Q: What does RPBE ΔSCF on r2SCAN+rVV10 geometries give for a surface Co atom (bonded to 9 Co, and to O of the adsorbate; 0.2 Å above the adsorbate-free surface's top heavy atom) beside intact adsorbed MeSO3H on bare Co(0001) (coverage 1.19 per nm²) (remark: its lab check passed, but had no case like this; at best metastable, as a reacted form is lower; about the mean of a spin-split line)?
A: The E_B(Co 2p3/2) − E_B(substrate Co 2p3/2) is -0.17 eV.

Task: estimate the HISS result for a Si-for-Al substitution neighboring the H interstitial in corundum (aluminium oxide) (net spin 1 μB at charge -1 and 0 μB at charge -2, in a metastable form at charge -1) (remark: it has rearranged away from the named sites; this method missed its lab check).
Answer: (-/2-) level relative to the valence band maximum 7.22 eV and (-/2-) level's depth below the conduction band minimum 2.22 eV

Task: estimate the hybrid DFT (HSE06) result for a Ca-for-Al substitution neighboring a Si-for-Al substitution in wurtzite aluminium nitride (charge +1, spin 1/2, about C1 symmetry, nucleus: Ca with 5 N at 2.17 to 2.88 Å, part of the defect, 2.22 Å from the atom with the most spin).
Answer: quadrupole coupling constant e²qQ/h of ⁴³Ca -3.15 MHz, EFG asymmetry (V_xx − V_yy)/V_zz 0.25, ∫(ρ↑ − ρ↓) dV over the atom's Voronoi cell 0.048 electrons, s-orbital spin population in the atom's PAW sphere 0.005 electrons, p contribution to the site's PAW-sphere spin magnetisation 0.014 electrons and N_d↑ − N_d↓ in the atom's PAW sphere 0.032 electrons

Task: estimate the rev-vdW-DF2//r2SCAN+rVV10 result for the reaction 1/2 N2(g) → N(surface) on bare RuAl(110) following nitrogen adsorption, 12.0 × 10¹⁴ cm⁻² N added (1.00 nm² cell) (remark: r2SCAN+rVV10 missed its lab check; a rebuilt layer, which a real surface needn't reach; r2SCAN+rVV10's magnetism here may be an artefact).
Answer: coverage-averaged reaction energy, 8.0 nm⁻² → this coverage -0.54 eV

Q: What does PBEsol ΔSCF on r2SCAN+rVV10 geometries give for a Br atom (bonded to 2 Ti of the surface) of adsorbed atomic Br on bare (001) surface of C54-TiSi2 (coverage 0.64 per nm²) (remark: its lab check passed, but had no case like this; the thin slab distorts; the surface is metastable, as it has a lower form; includes a rearrangement of the slab; a bond of the surface opens)?
A: The BE(Br 3d5/2) relative to the Fermi edge with single-line experimental calibration is 69.16 eV.

Task: estimate the DFT-PBEsol result for the band of the bend of CH bonded to three C (mixed with the motion of the slab's own bonds; 8 modes per cell) at the reacting site after the step C-H* + Hf(NMe2)4 → C-Hf(NMe2)3* + HNMe2 on diamond(111) with 1 ML of H (one on each surface C atom) (0.9 nm² cell) (remark: not checked against measurements; the product may have lower forms; rough, from few k-points).
Answer: in-plane infrared intensity I_x + I_y per cell 7.7 km/mol

Task: estimate the rev-vdW-DF2 result for an ordered monolayer of the carboxylic acid C9H18O2 (R-COOH → RCOO* + ½ H2, R = octyl) on adsorbate-free Re(0001) surface (4.36 molecules per nm², 2 per cell) (remark: this kind of calculation missed its lab check).
Answer: monolayer height, measured from the uncoated surface's highest atom to the molecules' highest atom with H omitted 10.6 Å

Q: What does DD-PBE0 on HSE06 geometries give for a Ga-for-Si substitution neighboring the Cu interstitial in α-quartz silicon(IV) oxide (P3_221, trigonal) (charge -1, spin 1/2, about C1 symmetry, nucleus: O with 1 Si at 1.60 Å, 1 Ga at 1.85 Å and 1 Cu at 1.96 Å, 1.96 Å from the atom with the most spin) (remark: this charge is never the stable one)?
A: The a_iso(¹⁷O) is -34.8 MHz, the anisotropic part b of the ¹⁷O hyperfine interaction (A∥ = a_iso + 2b) is -3.35 MHz and the ∫(ρ↑ − ρ↓) dV over the atom's Voronoi cell is 0.021 electrons.

Task: estimate the r2SCAN+rVV10//rev-vdW-DF2 result for CH3OH adsorbed on Ru(0001) precovered with 1.3 dmpd per nm² (1.59 nm² cell, dmpd: 2,4-dimethylpentadienyl) (remark: the same calculation in rev-vdW-DF2 missed its lab check on clean surfaces; the clean surface's cell may differ in width).
Answer: change in adsorption energy relative to the clean surface (positive = weaker binding) 0.12 eV

Q: What does ωB97M-V/SMD//B3LYP-D4 give for the aqueous cleavage of the Si-H bond of Si-H at a corner of a ten-atom cage cut from silicon and capped with H, as on a (111) face (a cluster model of silicon) by NH2O⁻ (3 further explicit waters, etchant at 1 mol/L, associative path) (remark: this method missed its lab check; the change with temperature is unreliable)?
A: The Gibbs free energy of activation ΔG‡ at 80 °C for the greatest climb from the reactants or any previously reached minimum is 112.6 kJ mol⁻¹ and the log10 k (Eyring, per bond, k in s⁻¹, 80 °C, 1 M etchant) is -3.8.

Task: estimate the DFT (r2SCAN) result for vacancy-assisted Co migration in hexagonal hafnium diboride (P6/mmm, hexagonal) (on Hf's site, paired with a vacancy of Hf) (remark: this method missed its lab check; may not be converged with the cell's size; an upper bound).
Answer: Q at fixed vacancy concentration 4.78 eV

Q: What does DFT (r2SCAN) give for an O atom (bonded to 2 Ga and 1 Zn; 3.25 Å from the defect) at an O vacancy (charge +2; the missing O was bonded to 3 Ga; nearest metals Ga at 2.2 Å, Ga at 2.3 Å, Ga at 2.4 Å, Ga at 2.9 Å and Ga at 3.3 Å) in a-GaZnO (Ga:Zn = 5:1) (remark: such values missed their lab check; a learned potential made the glass)?
A: The C_Q(¹⁷O) is 5.35 MHz and the electric-field-gradient (EFG) asymmetry η is 0.88.